Simulation summary

According to PBE, the (10-10) face of zirconium germanide (ZrGe) [P63/mmc, #194] (t_film = 6.6 Å) has a surface formation energy of 1.14 J/m^2. In experiments on Pd (fcc, Fm-3m), the mean surface energy is 2.1 J/m². According to PBE, the (10-10) surface of dhcp Pd [P63/mmc] (7.1 Å film) (remark: doubtful: it includes the strain energy of another functional's geometry) has a surface formation energy of 1.51 J/m^2. According to rigid-ion Morse (force field), the (0001) surface of ilmenite-type MgGeO3 [R-3] (4.6 Å film) has a surface formation energy of 1.19 J/m^2. According to PBE+D3, CdHgSSe(11-20) surface [R3m, #160] (t_film = 4.3 Å) (remark: doubtful: it includes the strain energy of another functional's geometry) has a surface formation energy of 0.43 J/m^2. According to PET-OMat-S (machine-learned potential), ordered CoGe0.4Si0.6(1 0 0) surface [C2/m, #12] (t_film = 12.0 Å) has a surface formation energy of 0.28 J/m^2. According to PBEsol, the (10-10) face of yttrium lithium silicide (YLiSi) [P-62m, #189] (t_film = 12.0 Å) has a surface formation energy of 1.47 J/m^2. According to r2SCAN, the (101) surface of SrCo2P2 [I4/mmm] (3.5 Å film) (remark: doubtful: it includes the strain energy of another functional's geometry) has a surface formation energy of 1.26 J/m^2. According to r2SCAN, intermetallic W2Mo(1 0 0) surface [C2/m, #12] (t_film = 19.1 Å) (remark: doubtful: it includes the strain energy of another functional's geometry) has a surface formation energy of 3.95 J/m^2. According to AM05, lacunar spinel Mo4GaS8(0 0 1) surface [F-43m, #216] (t_film = 14.5 Å) (remark: doubtful: it includes the strain energy of another functional's geometry) has a surface formation energy of 0.50 J/m^2. According to PBEsol, the (10-10) face of magnesium tin bromide (MgSn2Br6) [P-31m, #162] (t_film = 18.5 Å) has a surface formation energy of 0.17 J/m^2. At the PET-OMAD-S (machine-learned potential) level, ilmenite MgTiO3(0001) surface (t_film = 18.5 Å) shows a surface formation energy of 1.11 J/m^2. At the PET-MAD-S 1.6 (machine-learned potential) level, θ-TaN(11-20) surface (t_film = 5.9 Å) shows a surface formation energy of 3.29 J/m^2.